1. monoclinic W10O29 [P2/m], [001]–[010] shear strain: +1.2%: hybrid DFT (HSE06) (remark: doubtful: the cells may differ in a second way, such as a distortion that only some of them made, so their differences needn't come from the stated change) strain-induced change in total energy -0.350 meV atom⁻¹